{"compound": "Zn4OsSc5", "space_group": "P4/mmm, #123", "method": "r2SCAN", "magnetic moment [Bohr magnetons per atom]": 0.0}
{"compound": "PrAsTe", "space_group": "Pnma", "method": "r2SCAN", "remark": "4f moments left out", "magnetic moment [Bohr magnetons per atom]": 0.0}